Calculated properties

formula  space group  case  functional  remark  ²⁹Si a_iso [MHz]  axial component b of the ²⁹Si hyperfine tensor (A∥ = a + 2b) [MHz]
4H-SiC  #186  Sc_Si–F_i complex, 4H polytype, charge -1, spin 1/2, on the quasi-cubic site of Si, about C1 symmetry, nucleus: Si with 4 C at 1.81 to 1.88 Å, 1.81 Å from the atom with the most spin  PBEsol on HSE06 geometries  this charge is never the stable one; the isotropic part lacks core polarization  17.7  -1.61